## ordered MnS0.4Te0.6 (space group R3m)
PET-OMat-S (machine-learned potential) results
remark: not the ground state
c44: 8.21 GPa
ν_VRH: 0.343
isotropic aggregate V_P: 3.079 km/s
polycrystalline shear wave velocity: 1.507 km/s
elastic Debye temperature θ_D: 167.1 K